planar-constrained hexagonal h-GaN with 25% of the cations replaced by Ca and 25% by Ge, no applied stress, one SQS realization with cell contents Ga₂₄Ca₁₂Ge₁₂N₄₈ by HSE06 on r2SCAN+rVV10 geometries (remark: not checked against measurements) → energy relative to the wurtzite phase 352.8 meV per formula unit
planar-constrained hexagonal h-AlN with 25% of the cations replaced by Be and 25% by Ge, no applied stress, one SQS realization with cell contents Al₂₄Be₁₂Ge₁₂N₄₈ by LDA (remark: not checked against measurements) → energy relative to the wurtzite phase 349.3 meV per formula unit
rock salt ZnO with Sc on 8.33% of the cation sites and compensating vacancies on 4.17% of the cation sites, stress-free, one quasi-random Zn42Sc4O48 cell by PBEsol (remark: the same calculation in r2SCAN+rVV10 missed its lab check) → energy relative to the wurtzite phase 125.5 meV per formula unit
planar-constrained hexagonal h-Al₀.₆₇Sc₀.₃₃N with 8.33% of the cations replaced by Mg and 8.33% by Si, no applied stress, one SQS realization with cell contents Al₂₄Sc₁₆Si₄Mg₄N₄₈ by LDA (remark: not checked against measurements) → energy relative to the wurtzite phase 41.4 meV per formula unit
ZB AlN containing 4.17% boron and 4.17% lanthanum (cation basis), no applied stress, one SQS realization with cell contents Al₄₄B₂La₂N₄₈ by r2SCAN+rVV10 (remark: not checked against measurements) → energy relative to the wurtzite phase 51.7 meV per formula unit
B1-phase AlN with Ga occupying 16.7% and Lu occupying 16.7% of cation sites, no applied stress, one SQS realization with cell contents Al₃₂Ga₈Lu₈N₄₈ by PBEsol (remark: the same calculation in r2SCAN+rVV10 missed its lab check) → energy relative to the wurtzite phase 282.3 meV per formula unit
zinc blende BeO doped with 33.3% Zn on the cation sites, no applied stress, one SQS realization with cell contents Be₃₂Zn₁₆O₄₈ by r2SCAN+rVV10 (remark: not checked against measurements) → energy relative to the wurtzite phase -0.5 meV per formula unit
Al₀.₇₅Sc₀.₂₅N in the zinc blende structure with As on 8.33% of anion sites, no applied stress, one SQS realization with cell contents Al₃₆Sc₁₂N₄₄As₄ by LDA (remark: not checked against measurements) → energy relative to the wurtzite phase 108.4 meV per formula unit